Computed values

| formula | symmetry | theory | density [g/cm³] | energy above competing phases [meV/atom] | cohesive energy [eV/atom] |
|---|---|---|---|---|---|
| rhombohedral Na₂Br₃Cl | R3̄m | r²SCAN | 3.02 | 45 | 2.50 |
| cubic TlZnF₃ | Pm3̄m | GGA-PBE | 7.32 | -17 | 3.41 |